With PBEsol, we obtain for U2Co3Be (space group P6_3/mmc) an E_f of -0.29 eV per atom.

Calculations on Mg2Ti3N2 (space group P-3m1) with r2SCAN yield a modulus of rigidity of 72 GPa and a Young's modulus (Y) of 177 GPa.